DFT results

When AsTe (Fm-3m) (+1% biaxial strain in the (001) plane, other dimensions held) is calculated with DFT-PBEsol, the density of states within about 0.2 eV of the Fermi level is 0.536 states/eV per atom, the mean Fermi velocity is 14.87 10⁵ m/s, the energy relative to the unstrained cell is 2.643 meV/atom and the mean in-plane stress, positive in tension is 1.733 GPa.
When hexagonal Ga3 Hg1 (#194) is calculated with DFT-PBEsol (remark: doubtful), the density of states within about 0.2 eV of the Fermi level is 0.349 states/eV per atom.
When hexagonal Li1 Zn7 (#187) is calculated with DFT-PBEsol, the density of states within about 0.2 eV of the Fermi level is 0.199 states/eV per atom.
We ran DFT-PBEsol on tetragonal ordered TiVGe₀.₅Si₀.₅ (#99) and found that its density of states within about 0.2 eV of the Fermi level is 0.557 states/eV per atom.
When L12 TaCo₃ (+3% (111) biaxial strain, out-of-plane dimension fixed) is calculated with DFT-PBE, the density of states within about 0.2 eV of the Fermi level is 1.010 states/eV per atom and the mean Fermi velocity is 2.416 10⁵ m/s.
When PdNi3Ge2Si2 (Pm) is calculated with DFT-PBE, the density of states within about 0.2 eV of the Fermi level is 0.297 states/eV per atom.
We ran DFT-r2SCAN on orthorhombic Ge1 Pt3 Si1 (#63) and found that its density of states within about 0.2 eV of the Fermi level is 0.327 states/eV per atom.
We ran DFT-PBE on TiPt2Al3 (P-3m1) and found that its density of states within about 0.2 eV of the Fermi level is 0.753 states/eV per atom.
We ran DFT-r2SCAN on monoclinic N1 W1 Zr1 (#8) and found that its density of states within about 0.2 eV of the Fermi level is 0.318 states/eV per atom.
When orthorhombic O1 S1 Ta1 (#65) (cell parameters taken from TaOSe) is calculated with DFT-PBE, the density of states within about 0.2 eV of the Fermi level is 0.531 states/eV per atom.
We ran DFT-PBE on trigonal Hf1 S3 Ta1 Te1 (#156) (at p = 0.5 GPa) and found that its density of states within about 0.2 eV of the Fermi level is 0.527 states/eV per atom.
We ran r2SCAN+rVV10 on monoclinic Al1 W3 (#10) and found that its density of states within about 0.2 eV of the Fermi level is 0.586 states/eV per atom and its mean Fermi velocity is 4.237 10⁵ m/s.
We ran DFT-PBE on tetragonal Nb1 O4 V1 (#119) (biaxial ε∥ = +0.5%, (001) plane) and found that its density of states within about 0.2 eV of the Fermi level is 0.578 states/eV per atom, its spin polarisation near the Fermi level is 90.33 % and its largest spin moment on one atom is 1.638 μB.
When tetragonal Cu1 Sn2 (#139) is calculated with DFT-PBE, the density of states within about 0.2 eV of the Fermi level is 0.417 states/eV per atom.
When hexagonal tungsten monophosphide (#187) is calculated with DFT-r2SCAN, the density of states within about 0.2 eV of the Fermi level is 0.363 states/eV per atom, the mean Fermi velocity is 7.037 10⁵ m/s, the shear modulus (Hill average) is 156.9 GPa, the Young's modulus (Hill average) is 390.3 GPa, the elastic constant C11 is 400.8 GPa and the elastic constant C12 is 136.7 GPa.
When hexagonal Ir5 La1 (#191) (cell parameters taken from LaCu₅) is calculated with DFT (LDA), the density of states within about 0.2 eV of the Fermi level is 1.093 states/eV per atom.